{"compound": "polar orthorhombic (Pca21) Hf0.5Zr0.5O2 with Y on 6.25% of the cation sites and H on 3.12% of the anion sites", "system": "stress-free, one quasi-random Hf15Zr15Y2O62H2 cell, single domain, axis 1 the long one and 3 along the polarization as counted from fluorite", "method": "hybrid DFT (HSE06)", "remark": "not checked against measurements", "C44 [GPa]": 91, "C55 [GPa]": 81, "C66 [GPa]": 119}